First-principles data

r2SCAN meta-GGA predicts that Sc<sub>3</sub>SiC (Pm-3m) has a colour CIELAB (L*) of 72, a colour CIELAB (a*) of 0.00, a colour CIELAB (b*) of 4 and a colour CIELAB (C*) of 4. r²SCAN+rVV10 gives NaAgPbBr4 (Imma) a mean electron mass of 0.51 electron masses.